Computed values

Calculations on intermetallic Y2CuSn (Amm2) with r2SCAN yield an absorption of a small sphere in water (400 to 700 nm) of 22 μm²/μm³ and an absorption of a small sphere in water (700 to 1350 nm) of 6.5 μm²/μm³.
Calculations on intermetallic LaIrPdSn2 (P4/nmm) with r2SCAN yield a width of hyperbolic range of 0.00 eV and a mean interband ε2 from 800 to 2500 nm of 37.
Calculations on intermetallic RhPd2Al3 (P-3m1) with r2SCAN yield a nearest neighbours (Pd–Al) of 2.59 Å and a nearest neighbours (Rh–Al) of 2.61 Å.
With r2SCAN, we obtain for K3Ta2AsS11 (Cc) a mean Bader basin volume (K) of 22.2 Å³, a mean Bader basin volume (Ta) of 12.0 Å³, a mean Bader basin volume (As) of 23.1 Å³ and a mean Bader basin volume (S) of 29.0 Å³.
With r2SCAN+U+rVV10, we obtain for Rb3SrCr2Cl9 (P-3m1) a site moments (Cr) of 3.54 μB.
Calculations on intermetallic Hf5Bi (Cmmm) with r2SCAN yield a nearest neighbours (Hf–Bi) of 3.08 Å and a nearest neighbours (Hf–Hf) of 3.08 Å.
With r2SCAN + spin-orbit coupling, we obtain for RbAl(SeO3)(SeO4) (R-3m) a r2SCAN gap with the coupling of 3.57 eV.
Calculations on strontium iridium boride (SrIr12B6) (R-3m) with r2SCAN yield a permittivity at 633 nm (ε1) of 2.3 and a permittivity at 633 nm (ε2) of 27.
Calculations on Sc2MgPd4Ga (R-3m) with r2SCAN yield a plasma frequency of 5.59 eV, a rms Fermi velocity of 6.27 ×10⁵ m/s, a resistivity times mean free path of 10.2 ×10⁻¹⁶ Ω m², a lowest plasma frequency of 5.56 eV, a highest plasma frequency of 5.60 eV and a resistivity times mean free path along best axis of 10.1 ×10⁻¹⁶ Ω m².
Calculations on Al2S3 (Cc) with r2SCAN yield a mean electron mass of 0.61 m_e.
Calculations on CuSnH2F8 (P-1) with r2SCAN+rVV10 yield an effective density of valence states at 300 K of 2e+21 per cm³, a distance to the next valence band of its spin of 0.72 eV and a distance to the valence top of the other spin of 0.77 eV.
With r2SCAN+rVV10, we obtain for La4BiTe3 (I4/mmm) a states at the Fermi level per eV per atom of its element (La 5d) of 0.81, a states at the Fermi level per eV per atom of its element (La 4f) of 0.19, a states at the Fermi level per eV per atom of its element (Bi 6s) of 0.005, a states at the Fermi level per eV per atom of its element (Bi 6p) of 0.12, a states at the Fermi level per eV per atom of its element (Te 5s) of 0.003 and a states at the Fermi level per eV per atom of its element (Te 5p) of 0.061.
Calculations on Dy5Au2Bi (I4/mcm) with r2SCAN yield a permittivity at 633 nm (ε1) of -2.3 and a permittivity at 633 nm (ε2) of 13.
Calculations on intermetallic CoGa3 (P4_2/mnm) with r2SCAN (remark: metallic, and in good metals electrons carry most of the heat) yield an electronic thermal conductivity by Wiedemann Franz at 300 K of 10 W/(m K), a bulk over shear modulus of 1.61, a longitudinal sound speed of 5.34 km/s, a transverse sound speed of 3.11 km/s, a mean sound speed of 3.45 km/s, a Debye temperature of 414 K and a minimum lattice thermal conductivity of 1.0 W/(m K).
With r2SCAN, we obtain for nickel gold oxide (Ni3AuO) (Pm-3m) a bulk modulus of 148 GPa.
With r2SCAN+U+rVV10, we obtain for nickel technetium iodide (NiTcI6) (P-31m) a net moment of 0.00 μB/atom.
With r2SCAN, we obtain for TlAg2SrF8 (P2/m) a volume of 14.4 Å³/atom.
With r2SCAN, we obtain for C15 ZrCo2 (Fd-3m) an absorption of a small sphere in water (400 to 700 nm) of 10 μm²/μm³ and an absorption of a small sphere in water (700 to 1350 nm) of 3.4 μm²/μm³.
Calculations on intermetallic ZrCo4Ag (F-43m) with r2SCAN yield a net moment of 0.98 μB/atom.
Calculations on silver nickel fluoride (AgNiF3) (Pnma) with r2SCAN+U yield an elastic constant (C11) of 136 GPa, an elastic constant (C12) of 76.6 GPa, an elastic constant (C13) of 85.3 GPa, an elastic constant (C22) of 139 GPa, an elastic constant (C23) of 93.5 GPa and an elastic constant (C33) of 143 GPa.
Calculations on intermetallic BaAlSn3 (Cmcm) with r2SCAN yield a shear modulus of 15.2 GPa, a Young's modulus of 41.1 GPa, a Poisson ratio of 0.35, a density of 5.80 g/cm³, a hydrostatic bulk modulus of 45.8 GPa and a universal anisotropy index of 1.9.
Calculations on intermetallic Sc4NiCu2Zn (R-3m) with r2SCAN yield a resistivity times mean free path along worst axis of 12.5 ×10⁻¹⁶ Ω m².
With r2SCAN, we obtain for Zr2Ag2GeSiAs2 (P-4m2) an absorption of a small sphere in water (400 to 700 nm) of 12 μm²/μm³ and an absorption of a small sphere in water (700 to 1350 nm) of 4.9 μm²/μm³.
With r2SCAN, we obtain for Zr9Ta4Pt (P63/mmc) a nearest neighbours (Zr–Pt) of 2.70 Å, a nearest neighbours (Ta–Ta) of 2.80 Å and a nearest neighbours (Zr–Ta) of 2.97 Å.